tetragonal CsN3, compare: mixture | BEEF-vdW against the same mixture | E(compound) − E(competing-phase mixture) in BEEF-vdW 18 meV atom⁻¹
cubic Tc3As7 (technetium arsenide) (Im-3m), compare: mixture | BEEF-vdW against the same mixture | E(compound) − E(competing-phase mixture) in BEEF-vdW -5 meV atom⁻¹